{"formula": "clean TiN (100) facet", "case": "reaction [C4H9S]* + ZrCp(NMe2)3 → NMe2* + [C4H9S]Zr(C5H5)(NMe2)2 (ZrCp(NMe2)3 = (cyclopentadienyl)tris(dimethylamido)zirconium) at a full inhibitor layer of butanethiol (bound by BuSH → C4H9S* + ½ H2; 5.6 per nm²), less one molecule per cell,, 1.78 nm² cell, gas at 10 Pa", "xc": "transition-state theory on r²SCAN+rVV10", "remark": "not checked against measurements; from a constrained structure, not a true saddle; the reference layer relaxed to a lower form; with estimated vibrations", "log10 of the reaction probability at 250 °C": -49.1}